Crystal & Space group & Functional & Elastic constant C44 [GPa] & Highest zone-center phonon frequency of the computed cell [cm⁻¹] & Isotropic Poisson ratio (VRH) & Longitudinal wave speed c_L in a polycrystal [km s⁻¹] & Transverse sound velocity v_t of the polycrystalline aggregate [km s⁻¹] & Debye temperature derived from elastic moduli [K] \\
\hline
Pd₂AgAl & P4/mmm, No. 123 & SevenNet-l3i5 (machine-learned potential) & 40.71 & 361.8 & 0.382 & 4.659 & 2.036 & 272.7 \\